Computed values

With LDA, we obtain for InB3N4 (space group P-43m) a mean electron mass of 0.87 electron masses.

With GLLB-SC, we obtain for Ti2Pt2GeSi (space group R3m) a mean electron mass of 0.66 electron masses.

Calculations on Hg2SiSe3S (space group P1) with r²SCAN yield a mean electron mass of 0.17 electron masses.

With PBEsol, we obtain for La4N2Te3 (space group C2/c) (remark: doubtful) a mean electron mass of 0.83 electron masses.

Calculations on Cs2SN2 (space group R-3m) with SCAN yield a mean electron mass of 1.07 electron masses.

Calculations on Cd2Zn2SeTe3 (space group R3m) with PBEsol yield a mean electron mass of 0.06 electron masses.

With HSE06, we obtain for Mg2Cd2TeS3 (space group Cm) a mean electron mass of 0.21 electron masses.

With r²SCAN, we obtain for RbVBr6 (space group C2/m) (remark: doubtful) a mean electron mass of 2.01 electron masses.

With HSE12s, we obtain for YAg2GaS4 (space group I-4) a mean electron mass of 0.31 electron masses.

Calculations on Sc2B2O4SeS (space group Cm) with PBEsol yield a mean electron mass of 1.37 electron masses.

With LDA, we obtain for Ag2HfBr6 (space group P-31m) (remark: doubtful) a mean electron mass of 0.97 electron masses.

With EV93, we obtain for Sr2MgBi2 (space group Cmc21) a mean electron mass of 0.08 electron masses.

With MS0, we obtain for ZrTiS4Br3Cl (space group P1) (remark: doubtful) a mean electron mass of 3.16 electron masses.

With SOGGA, we obtain for NaInS2 (space group P3m1) a mean electron mass of 0.20 electron masses.

Calculations on Ga4Al2BP7 (space group R3m) with r²SCAN yield a mean electron mass of 0.23 electron masses.

Calculations on KInS2 (space group I-4m2) with AK13 yield a mean electron mass of 0.53 electron masses.

Calculations on KNaSe6At2 (space group R3) with LDA (remark: doubtful) yield a mean electron mass of 0.53 electron masses.

With HLE17, we obtain for MgAs2 (space group I4122) a mean electron mass of 0.22 electron masses.

Calculations on LaSeF (space group P63mc) with rMGGAC yield a mean electron mass of 1.52 electron masses.

Calculations on Mg5ZnSe6 (space group Cm) with r²SCAN yield a mean electron mass of 0.21 electron masses.

Calculations on ZnSnCl6 (space group R-3) with PBEsol yield a mean electron mass of 0.48 electron masses.

With LDA, we obtain for MgCd3SeTe3 (space group P3m1) a mean electron mass of 0.09 electron masses.

With r²SCAN, we obtain for Ba2MgS2Cl2 (space group I4/mmm) (remark: doubtful) a mean electron mass of 0.96 electron masses.

With r²SCAN, we obtain for CsNaPdO2 (space group C2/m) a mean electron mass of 0.68 electron masses.

With r²SCAN, we obtain for BaBTe3 (space group P1) a mean electron mass of 1.53 electron masses.

Calculations on Cd4Mg2Se5Te (space group Cm) with PBEsol yield a mean electron mass of 0.10 electron masses.

With vdW-DF2, we obtain for Hg2SiGeSe2 (space group Pc) (remark: doubtful: it relaxed to a cell whose proportions differ from the given one's by over 8%) a mean electron mass of 0.43 electron masses.

Calculations on K2Na2SeTe (space group P4mm) with LDA yield a mean electron mass of 0.22 electron masses.

With vdW-DF-C09, we obtain for NaAlPo2 (space group I4/mcm) a mean electron mass of 0.23 electron masses.

Calculations on Li4Zr2Se3S3 (space group Cm) with r²SCAN (remark: doubtful) yield a mean electron mass of 1.00 electron masses.

Calculations on NaLiHgSiSe4 (space group I-4) with r²SCAN yield a mean electron mass of 0.19 electron masses.

With PBEsol, we obtain for Cs2Rb3LiF6 (space group C2) a mean electron mass of 0.54 electron masses.